First-principles data

Within HSE, In2AlGaNAs3 (space group Aem2) (remark: doubtful: it includes the strain energy of another functional's geometry) is found to have an excess enthalpy over a mechanical mixture of Pmm2 In<sub>2</sub>Al<sub>2</sub>NAs<sub>3</sub> and Pmm2 In<sub>2</sub>Ga<sub>2</sub>NAs<sub>3</sub> of 0.864 meV atom⁻¹.